Computed values

With SG4, we obtain for Mg2NaRbP2 (No. 99) a compression modulus of 25 GPa. Calculations on V2Ta2CN (No. 156) with PBEsol yield a compression modulus of 255 GPa. Calculations on NbTa2MoC4 (No. 123) with SevenNet-l3i5 (machine-learned potential) yield a compression modulus of 318 GPa. With PET-OMat-S (machine-learned potential), we obtain for LiTlS (P3m1) a compression modulus of 15 GPa. With PBEsol, we obtain for Cd2Cs2BrCl5 (No. 8) a compression modulus of 26 GPa. With PBEsol, we obtain for Zn4SSe2Te (No. 25) a compression modulus of 63 GPa. With SevenNet-0 (machine-learned potential), we obtain for Zn2AgBO4 (No. 121) a compression modulus of 142 GPa. With MACE-MPA-0 (machine-learned potential), we obtain for V2YDyO8 (No. 119) a compression modulus of 133 GPa. Calculations on Cd4Hg2S3Se3 (No. 156) with SevenNet-0 (machine-learned potential) yield a compression modulus of 46 GPa. With PET-OMAD-S (machine-learned potential), we obtain for LiBaP (Cmcm) a compression modulus of 39 GPa. With PBEsol, we obtain for Ti3ZrN2 (No. 38) a compression modulus of 208 GPa. With PBEsol, we obtain for strontium hexafluorogermanate (No. 166) a compression modulus of 63 GPa. With PET-OMAD-S (machine-learned potential), we obtain for Y2Ba2O5 (No. 12) a compression modulus of 105 GPa. With PBEsol, we obtain for Ir2B3 (No. 194) a compression modulus of 310 GPa. Calculations on GaPt2Sc (No. 194) with PET-MAD-S 1.6 (machine-learned potential) yield a compression modulus of 151 GPa. Calculations on Cu3Au3TiZr2Hf3 (No. 35) with SevenNet-0 (machine-learned potential) yield a compression modulus of 127 GPa. Calculations on CsCdBiCl6 (P312) with HSE06 yield a compression modulus of 13 GPa. Calculations on Hf2ZrTiN4 (P-6m2) with PET-MAD-S 1.6 (machine-learned potential) yield a compression modulus of 233 GPa. Calculations on Cd5ZnSe4Te2 (P3m1) with Stillinger-Weber (force field) yield a compression modulus of 50 GPa. Calculations on Au2BeI3Br (No. 8) with SevenNet-l3i5 (machine-learned potential) yield a compression modulus of 7 GPa. With PET-MAD-S 1.6 (machine-learned potential), we obtain for V3PtN (Pm-3m) a compression modulus of 226 GPa. Calculations on VNb5 (No. 12) with PET-OMAD-S (machine-learned potential) yield a compression modulus of 148 GPa. Calculations on ZnTiO3 (Cmc21) with PBEsol yield a compression modulus of 160 GPa. With SevenNet-0 (machine-learned potential), we obtain for Al3Ga2ZnTa6 (No. 5) a compression modulus of 143 GPa. Calculations on Al3Mn4Si (No. 123) with PET-OMat-S (machine-learned potential) yield a compression modulus of 154 GPa. With r²SCAN, we obtain for Ag2FeInO4 (C2/m) a compression modulus of 136 GPa. With PBEsol, we obtain for Mo2SiP (No. 31) a compression modulus of 222 GPa. With PET-OMat-S (machine-learned potential), we obtain for ScMg6Ca (No. 187) a compression modulus of 34 GPa. With Stillinger-Weber (force field), we obtain for Hg2ZnSSe2 (No. 36) a compression modulus of 64 GPa. With PBEsol, we obtain for YScN2 (No. 47) a compression modulus of 188 GPa. With PET-OMat-S (machine-learned potential), we obtain for AlMo3Nb2 (No. 166) a compression modulus of 194 GPa. Calculations on SnCd4S5 (No. 139) with PET-MAD-S 1.6 (machine-learned potential) yield a compression modulus of 71 GPa.